At the DFT-r2SCAN level, SnNa8P4 (space group Fd-3m) shows a highest phonon frequency ω_max of 314 cm⁻¹, a maximum longitudinal phonon frequency at the Gamma point of 314 cm⁻¹, a first moment of the normalized phonon density of states of 165 cm⁻¹, a Debye temperature θD from the average phonon frequency of 316 K, a largest frequency gap in the phonon band structure of 26 cm⁻¹ and a zero-point vibrational energy of 30.6 meV per atom.
According to r2SCAN+U+rVV10, MnCuCs2Cl6 (space group P4/nmm) has a highest phonon frequency ω_max of 319 cm⁻¹, a maximum longitudinal phonon frequency at the Gamma point of 319 cm⁻¹, a first moment of the normalized phonon density of states of 133 cm⁻¹, a Debye temperature θD from the average phonon frequency of 255 K, a largest frequency gap in the phonon band structure of 21 cm⁻¹ and a zero-point vibrational energy of 24.7 meV per atom.
At the r2SCAN+U level, FeTlCs2F6 (space group Fm-3m) shows a highest phonon frequency ω_max of 512 cm⁻¹, a first moment of the normalized phonon density of states of 177 cm⁻¹, a Debye temperature θD from the average phonon frequency of 340 K, a largest frequency gap in the phonon band structure of 77 cm⁻¹, a zero-point vibrational energy of 32.9 meV per atom and a constant-volume specific heat capacity at 298 K of 0.356 J/g·K.
At the DFT-r2SCAN level, Bi2SO10Te2 (space group C2/c) shows a highest phonon frequency ω_max of 1152 cm⁻¹, a maximum longitudinal phonon frequency at the Gamma point of 1152 cm⁻¹, a first moment of the normalized phonon density of states of 370 cm⁻¹, a Debye temperature θD from the average phonon frequency of 711 K, a largest frequency gap in the phonon band structure of 201 cm⁻¹ and a zero-point vibrational energy of 68.9 meV per atom.
At the DFT-r2SCAN level, BaOHBr (space group Pnma) shows a highest phonon frequency ω_max of 3789 cm⁻¹, a maximum longitudinal phonon frequency at the Gamma point of 3789 cm⁻¹, a first moment of the normalized phonon density of states of 503 cm⁻¹, a Debye temperature θD from the average phonon frequency of 965 K, a largest frequency gap in the phonon band structure of 3220 cm⁻¹ and a zero-point vibrational energy of 93.6 meV per atom.
According to r2SCAN+U, FeYTeO6 (space group P-31c) has a highest phonon frequency ω_max of 731 cm⁻¹, a first moment of the normalized phonon density of states of 381 cm⁻¹, a Debye temperature θD from the average phonon frequency of 730 K, a largest frequency gap in the phonon band structure of 18 cm⁻¹, a zero-point vibrational energy of 70.8 meV per atom and a constant-volume specific heat capacity at 298 K of 0.452 J/g·K.
At the DFT-r2SCAN level, ULiN2 (space group I41/amd) shows a highest phonon frequency ω_max of 718 cm⁻¹, a maximum longitudinal phonon frequency at the Gamma point of 705 cm⁻¹, a first moment of the normalized phonon density of states of 316 cm⁻¹, a Debye temperature θD from the average phonon frequency of 605 K, a largest frequency gap in the phonon band structure of 20 cm⁻¹ and a zero-point vibrational energy of 58.7 meV per atom.
According to DFT-r2SCAN, LaBiAl2O6 (space group Imm2) has a highest phonon frequency ω_max of 769 cm⁻¹, a maximum longitudinal phonon frequency at the Gamma point of 769 cm⁻¹, a first moment of the normalized phonon density of states of 366 cm⁻¹, a Debye temperature θD from the average phonon frequency of 702 K, a largest frequency gap in the phonon band structure of 0 cm⁻¹ and a zero-point vibrational energy of 68.0 meV per atom.
According to r2SCAN+rVV10, CuCrP2Se6 (space group C2) (remark: At 298 K the displacement of Cu is too large for harmonic theory to hold) has a highest phonon frequency ω_max of 492 cm⁻¹, a first moment of the normalized phonon density of states of 184 cm⁻¹, a Debye temperature θD from the average phonon frequency of 353 K, a largest frequency gap in the phonon band structure of 127 cm⁻¹, a zero-point vibrational energy of 34.3 meV per atom and a constant-volume specific heat capacity at 298 K of 0.350 J/g·K.
At the DFT-r2SCAN level, Na2GeS3 (space group P21/c) shows a highest phonon frequency ω_max of 453 cm⁻¹, a maximum longitudinal phonon frequency at the Gamma point of 453 cm⁻¹, a first moment of the normalized phonon density of states of 193 cm⁻¹, a Debye temperature θD from the average phonon frequency of 371 K, a largest frequency gap in the phonon band structure of 72 cm⁻¹ and a zero-point vibrational energy of 35.9 meV per atom.
According to DFT-r2SCAN, Ti2Ga3 (space group P4/m) has a highest phonon frequency ω_max of 303 cm⁻¹, a first moment of the normalized phonon density of states of 188 cm⁻¹, a Debye temperature θD from the average phonon frequency of 361 K, a largest frequency gap in the phonon band structure of 0 cm⁻¹, a zero-point vibrational energy of 35.0 meV per atom and a constant-volume specific heat capacity at 298 K of 0.380 J/g·K.
At the DFT-r2SCAN level, Al10PdBa3O20 (space group C2/m) shows a highest phonon frequency ω_max of 989 cm⁻¹, a maximum longitudinal phonon frequency at the Gamma point of 985 cm⁻¹, a first moment of the normalized phonon density of states of 439 cm⁻¹, a Debye temperature θD from the average phonon frequency of 843 K, a largest frequency gap in the phonon band structure of 0 cm⁻¹ and a zero-point vibrational energy of 81.7 meV per atom.
At the DFT-r2SCAN level, Sc6Ni7Al16 (space group Fm-3m) shows a highest phonon frequency ω_max of 397 cm⁻¹, a first moment of the normalized phonon density of states of 239 cm⁻¹, a Debye temperature θD from the average phonon frequency of 459 K, a largest frequency gap in the phonon band structure of 18 cm⁻¹, a zero-point vibrational energy of 44.5 meV per atom and a constant-volume specific heat capacity at 298 K of 0.577 J/g·K.
At the DFT-r2SCAN level, La3YSc4O12 (space group Pm) shows a highest phonon frequency ω_max of 669 cm⁻¹, a maximum longitudinal phonon frequency at the Gamma point of 669 cm⁻¹, a first moment of the normalized phonon density of states of 318 cm⁻¹, a Debye temperature θD from the average phonon frequency of 609 K, a largest frequency gap in the phonon band structure of 52 cm⁻¹ and a zero-point vibrational energy of 59.1 meV per atom.
At the r2SCAN+rVV10 level, Al2CuCl8 (space group P21/c) shows a highest phonon frequency ω_max of 584 cm⁻¹, a maximum longitudinal phonon frequency at the Gamma point of 584 cm⁻¹, a first moment of the normalized phonon density of states of 207 cm⁻¹, a Debye temperature θD from the average phonon frequency of 398 K, a largest frequency gap in the phonon band structure of 63 cm⁻¹ and a zero-point vibrational energy of 38.6 meV per atom.
According to DFT-r2SCAN, RhCdF6 (space group R-3) has a highest phonon frequency ω_max of 658 cm⁻¹, a maximum longitudinal phonon frequency at the Gamma point of 650 cm⁻¹, a first moment of the normalized phonon density of states of 270 cm⁻¹, a Debye temperature θD from the average phonon frequency of 519 K, a largest frequency gap in the phonon band structure of 73 cm⁻¹ and a zero-point vibrational energy of 50.3 meV per atom.
According to DFT-r2SCAN, Y3TaO7 (space group P-1) has a highest phonon frequency ω_max of 903 cm⁻¹, a first moment of the normalized phonon density of states of 336 cm⁻¹, a Debye temperature θD from the average phonon frequency of 645 K, a largest frequency gap in the phonon band structure of 0 cm⁻¹, a zero-point vibrational energy of 62.5 meV per atom and a constant-volume specific heat capacity at 298 K of 0.386 J/g·K.
According to DFT-r2SCAN, PtZrGe (space group F-43m) has a highest phonon frequency ω_max of 248 cm⁻¹, a maximum longitudinal phonon frequency at the Gamma point of 225 cm⁻¹, a first moment of the normalized phonon density of states of 164 cm⁻¹, a Debye temperature θD from the average phonon frequency of 314 K, a largest frequency gap in the phonon band structure of 20 cm⁻¹ and a zero-point vibrational energy of 30.4 meV per atom.
According to r2SCAN+rVV10, In2S (space group P31m) (remark: may be too low, without LO-TO splitting) has a highest phonon frequency ω_max of 209 cm⁻¹.
At the DFT-r2SCAN level, Ag3CuF8 (space group C222) (remark: may be too low, without LO-TO splitting) shows a highest phonon frequency ω_max of 498 cm⁻¹.
According to DFT-r2SCAN, K2C3O3N3H (space group Cmcm) has a highest phonon frequency ω_max of 3387 cm⁻¹, a maximum longitudinal phonon frequency at the Gamma point of 3387 cm⁻¹, a first moment of the normalized phonon density of states of 712 cm⁻¹, a Debye temperature θD from the average phonon frequency of 1366 K, a largest frequency gap in the phonon band structure of 1672 cm⁻¹ and a zero-point vibrational energy of 132.4 meV per atom.
At the DFT-r2SCAN level, Rb3Co(CN)6 (space group P21/c) shows a highest phonon frequency ω_max of 2206 cm⁻¹, a first moment of the normalized phonon density of states of 497 cm⁻¹, a Debye temperature θD from the average phonon frequency of 953 K, a largest frequency gap in the phonon band structure of 1575 cm⁻¹, a zero-point vibrational energy of 92.4 meV per atom and a constant-volume specific heat capacity at 298 K of 0.626 J/g·K.
At the DFT-r2SCAN level, PbSe2O5 (space group P21/c) shows a highest phonon frequency ω_max of 876 cm⁻¹, a maximum longitudinal phonon frequency at the Gamma point of 876 cm⁻¹, a first moment of the normalized phonon density of states of 315 cm⁻¹, a Debye temperature θD from the average phonon frequency of 604 K, a largest frequency gap in the phonon band structure of 124 cm⁻¹ and a zero-point vibrational energy of 58.5 meV per atom.
According to DFT-r2SCAN, InCuLa2S5 (space group Cmc21) has a highest phonon frequency ω_max of 335 cm⁻¹, a maximum longitudinal phonon frequency at the Gamma point of 332 cm⁻¹, a first moment of the normalized phonon density of states of 175 cm⁻¹, a Debye temperature θD from the average phonon frequency of 336 K, a largest frequency gap in the phonon band structure of 0 cm⁻¹ and a zero-point vibrational energy of 32.5 meV per atom.